Calculated properties

Compound & Space group & System & Theory & Remark & Result & experiment \\
\hline
monoclinic Fe₂Ir & C2/m, monoclinic & (001) surface plane, 17.5 Å thin film & r²SCAN & - & mean distance to the nearest neighbour 2.513 Å; distance between the film's outermost nuclei 15.86 Å; shortest distance between two atoms 2.477 Å & - \\
rhombohedral InSb₂Se & R3m, rhombohedral & - & rVV10 & - & energy of formation -0.2 eV per atom & - \\
cubic KTaO₃ & Pm-3m, cubic & Nb-on-K substitution, 1 of 8 replaced & r²SCAN & doubtful: the result may have an error that comes from the set-up or the analysis & mean distance from the doped site to its 12 nearest neighbours 2.696 Å & - \\
W7Mo & R-3m & - & MS0 & - & density of states within about 0.4 eV of the Fermi level 0.473 states/eV per atom & - \\
tetragonal Ta₅Mo₂ & I4/mmm, tetragonal & (101) surface plane, 9.6 Å thin film & HSEsol & - & theoretical band gap 0.0 eV & - \\
trigonal In₂GaTe₃ & P-3m1, trigonal & neutral Te-on-Ga antisite defect, supercell size: 24 atoms, reference: pure elements & LAK & doubtful: it includes the strain energy of another functional's geometry & defect formation energy 1.2 eV & - \\
SrAgBi & F-43m & - & r²SCAN & - & shear modulus (Hill average) 19.73 GPa; Young's modulus (Hill average) 51.35 GPa; elastic constant C11 72.21 GPa; elastic constant C12 28.52 GPa; elastic constant C44 18.44 GPa; Poisson's ratio (Hill average) 0.301 & - \\
orthorhombic InGa₅P₄As₂ & C222, orthorhombic & neutral Ga vacancy defect (site 2 of 3), supercell size: 24 atoms, reference: pure elements & PET-MAD-S 1.6 (machine-learned potential) & - & defect formation energy 4.0 eV & - \\
HfSn2GeO8 & Cmmm & neutral Sn vacancy, 24-atom cell & r²SCAN & - & largest spin moment on one atom 0.727 μB & - \\
rhombohedral ordered Mg₀.₂Cd₀.₄Zn₀.₄Se & R3m, rhombohedral & (11-20) surface plane, 6.2 Å thin film & HSE06 & - & electron affinity 3.6 eV & - \\
NaInP & C2/m & Pb substituting for P, 1 in 12 & r2SCAN+rVV10 & - & substitution energy 1.6 eV & - \\
orthorhombic La₂Rh₄GaSn₃ & C222, orthorhombic & Pb-on-Sn substitution (4-fold site), 1 of 9 replaced & optB88-vdW & doubtful: it includes the strain energy of another functional's geometry & substitution energy 0.8 eV & - \\
monoclinic Ti₈AlSb₂ & C2/m, monoclinic & - & r²SCAN & - & density of states within about 0.4 eV of the Fermi level 0.989 states/eV per atom & - \\
tetragonal ordered Mg₀.₅Zn₁.₅LaAl₂ & P-4m2, tetragonal & neutral Zn vacancy defect (4-fold site), 30-site supercell & HSE06 & - & density of states within about 0.4 eV of the Fermi level 0.342 states/eV per atom & - \\
rhombohedral CuBiS₂ & R-3m, rhombohedral & - & HSE06 & - & theoretical band gap 1.6 eV & CuBiS2 (Pnma): band gap 1.65 eV (approximate value) \\
orthorhombic Co₃Ni & Pmmn, orthorhombic & (100) surface plane, 6.0 Å thin film & MEAM (force field) & - & surface energy 1.8 J/m² & - \\
monoclinic CaPdGa₂Si & C2, monoclinic & - & r²SCAN & - & volume 18 Å³ per atom & - \\
hexagonal Y₃MnAl₃Si₂ & P-62m, hexagonal & (10-10) surface plane, 11.8 Å thin film & HSE03 & not the ground state & net moment 0.4 μB per atom & - \\
AgCu2VSe4 & P-42m & neutral Ag-on-V antisite, 32-atom cell & PBEsol+U & doubtful: the moment doesn't fit the electron count, so bands are partly filled on this k-mesh & net spin moment of the cell 2.297 μB; largest spin moment on one atom 0.423 μB & - \\
monoclinic Ca₂AlBiO₆ & P2₁/c, monoclinic & Sn-on-Bi substitution, 1 of 4 replaced & HSE06 & - & theoretical gap between filled and empty levels 0.341 eV; net spin moment of the cell 1 μB; largest spin moment on one atom 0.222 μB & - \\
FeRh2Pt & P4/mmm & neutral Fe vacancy, 32-atom cell & r²SCAN & - & density of states within about 0.4 eV of the Fermi level 0.806 states/eV per atom; spin polarisation near the Fermi level -1.90 %; net spin moment of the cell 30.14 μB; largest spin moment on one atom 3.492 μB & - \\
C11b Cr₂Al & - & In-on-Al substitution, 1 of 9 replaced & r²SCAN & doubtful: the average over energy may be far from the value at the Fermi level itself, and can even change the other way & density of states within about 0.4 eV of the Fermi level 0.722 states/eV per atom & - \\
rhombohedral BaCu₄P₂ & R-3m, rhombohedral & - & PBEsol & - & lowest optical phonon at the zone centre (negative if imaginary) 78.25 cm⁻¹ & - \\
cubic CaAuAgIn & F-43m, cubic & - & PET-OMAD-S (machine-learned potential) & - & longitudinal speed of sound in a polycrystal 3.230 km/s; transverse speed of sound in a polycrystal 1.504 km/s; elastic Debye temperature 184.2 K & - \\
rhombohedral Zr₂GaC & R3m, rhombohedral & (11-20) surface plane, 4.9 Å thin film & r²SCAN & - & surface energy 2.0 J/m² & - \\
tetragonal HfTi₂N₃ & P4/nmm, tetragonal & neutral Ti-on-Hf antisite defect, 48-site supercell & r²SCAN & - & density of states within about 0.4 eV of the Fermi level 0.395 states/eV per atom & - \\
rhombohedral Hf₃Zr₄VN₈ & R-3m, rhombohedral & neutral vanadium-on-Zr antisite defect (site 2 of 2), 32-site supercell & r²SCAN & doubtful & density of states within about 0.4 eV of the Fermi level 0.254 states/eV per atom; net spin moment of the cell 6.431 μB & - \\
MoAlB4 & Immm & S substituting for B, 1 in 16 & r2SCAN+SOC & - & density of states within about 0.4 eV of the Fermi level 0.247 states/eV per atom & - \\
monoclinic Ga₃N₂P & Cm, monoclinic & Sb-on-N substitution (site 3 of 4), 1 of 12 replaced & optB88-vdW & - & theoretical gap between filled and empty levels 0.096 eV & - \\
orthorhombic MgZr₃ & Fmmm, orthorhombic & - & HSE06 & - & density of states within about 0.4 eV of the Fermi level 0.739 states/eV per atom & - \\
rhombohedral Mg₂Pt₃Si & R-3m, rhombohedral & neutral Mg-on-Si antisite defect, supercell size: 24 atoms, reference: pure elements & vdW-DF3-opt2 & - & defect formation energy 0.5 eV & - \\
rhombohedral Cr₂Pd₂C & R-3m, rhombohedral & (10-11) surface plane, 9.6 Å thin film & HSE06 & doubtful: it includes the strain energy of another functional's geometry & surface energy -0.4 J/m² & - \\